Calculated properties

HISS gives a neutral Mn-on-Cu antisite in CuMn2Se4 (Fd-3m) (28-atom cell) a net magnetic moment of the simulation cell (spin only) of 34 Bohr magnetons and a maximum atom-resolved spin moment of 4.440 Bohr magnetons.

MACE-MPA-0 (machine-learned potential) predicts that rhombohedral Ba₄ZrTa₂RuO₁₂ (R-3m) (remark: doubtful: the cell and its end members may not have kept one structure) has a formation energy referenced to the R-3m phases of Ba₄ZrRu₃O₁₂ and Ba₄ZrTa₃O₁₂ of -128.5 meV per atom.

r2SCAN gives a (100) slab of tetragonal TiCuGeSi (P4/nmm) (t_film = 5.4 Å) an E_surf of 1.95 J m-2.

TASK predicts that M-type gadolinium orthotantalate (C2/c) has a maximum atom-resolved spin moment of 6.750 Bohr magnetons.

PBEsol predicts that a neutral nickel vacancy in tetragonal ScPd₂Ni (P4/mmm) (32-atom supercell) has a DOS within ~0.4 eV of EF of 0.868 states/eV per atom, a spin polarization ratio near the Fermi energy of -16.75 % and a maximum atom-resolved spin moment of 0.272 Bohr magnetons.

BEEF-vdW predicts that neutral platinum on the zirconium site in hexagonal Zr₂V₃Pt (P6₃/mmc) (36-atom supercell, elemental reference states) (remark: doubtful: it includes the strain energy of another functional's geometry) has an E_f of -0.08 eV.

optPBE-vdW predicts that neutral oxygen at an interstitial site in rhombohedral RuNi₃Si₄ (R3) (32-atom supercell, elemental reference states) (remark: doubtful: it includes the strain energy of another functional's geometry) has an E_f of -0.45 eV.

HSE06 predicts that a (100)-oriented slab of Mg₂Ru₂Sn (thickness ≈ 10 Å, indices referred to the ordered cell, Zn substituted for the outermost Mg) (remark: doubtful: the cells may be in different spin or electronic states, so their differences needn't come from the stated change) has a magnetic moment of 0.28 μB per atom.

HSE06 predicts that a gold-on-copper substitution in rhombohedral AgCuF₆ (R-3) (site fraction 1/4) has a calculated largest Eg near the Fermi energy of 0.934 eV, a calculated HOMO-LUMO gap of 0.000 eV, a net magnetic moment of the simulation cell (spin only) of 2 Bohr magnetons and a maximum atom-resolved spin moment of 1.128 Bohr magnetons.

mBEEF predicts that orthorhombic Ti₃NbSi₂ (Fmm2) has a calculated Eg of 0.00 eV.

HSE06 predicts that the (100) surface of SrMgTiPt2 (I-4m2) (6.4 Å film) has an E_vac − EF of 3.47 eV.

PBEsol predicts that a (11-20)-oriented slab of Y₂PtTe (thickness ≈ 12 Å, indices referred to the ordered cell, Ni substituted for the outermost Pt) (remark: doubtful: the average over energy may be far from the value at the Fermi level itself, and can even change the other way) has a DOS within ~0.2 eV of EF of 0.429 states/eV per atom.

r2SCAN gives a (11-20) slab of O3-sodium cobalt oxide (R-3m) (t_film = 5.8 Å) (remark: doubtful: the run may have ended in a false, metastable or unconverged electronic or spin state) a magnetic moment of 1.00 μB per atom.

PBEsol gives a neutral tin interstitial in cubic Ba₄SrSn₃O₁₂ (Im-3m) (40-atom supercell) a DOS within ~0.4 eV of EF of 0.000 states/eV per atom.

HSE06 predicts that a (010) slab of orthorhombic WMoIrAg (Pmm2) (t_film = 6.7 Å) has a DOS within ~0.2 eV of EF of 0.536 states/eV per atom.

HSE06+D3 gives a phosphorus-on-carbon substitution in orthorhombic NaCN₄H₃O (Pmma) (site fraction 1/4) a calculated largest Eg near the Fermi energy of 2.017 eV, a calculated HOMO-LUMO gap of 2.017 eV, a net magnetic moment of the simulation cell (spin only) of 1 Bohr magnetons and a maximum atom-resolved spin moment of 0.221 Bohr magnetons.

r2SCAN gives a (010) slab of orthorhombic SrCa₂In₂Ge (Cmcm) (t_film = 17.5 Å) a DOS within ~0.2 eV of EF of 0.383 states/eV per atom.

r2SCAN predicts that a (010) slab of monoclinic ordered AlP₀.₈Sb₀.₂ (Cm) (t_film = 7.9 Å) has an E_vac − E_CBM of 4.21 eV.

HSE06 predicts that tetragonal WMnNi₂ (I4/mmm) has a magnetic moment of 0.61 μB per atom.

r²SCAN+D3(BJ) gives Hf3Ti2S5Se5 (Cm) a calculated Eg of 0.24 eV.

PBEsol predicts that neutral carbon at an interstitial site in monoclinic Mg₃IrZn₈ (Cm) (36-atom supercell, elemental reference states) has an E_f of 3.06 eV.

r²SCAN-L gives Rb2CdSnCl6 (R-3) a calculated largest Eg near the Fermi energy of 2.365 eV and a calculated HOMO-LUMO gap of 2.365 eV.

TM predicts that cubic PuAl₂ (Fd-3m) has a maximum atom-resolved spin moment of 5.089 Bohr magnetons.

PBE0@PBE gives neutral argon at an interstitial site in trigonal InGa₃Al₂N₆ (P3m1) (36-atom supercell) a calculated largest Eg near the Fermi energy of 2.894 eV and a calculated HOMO-LUMO gap of 2.894 eV.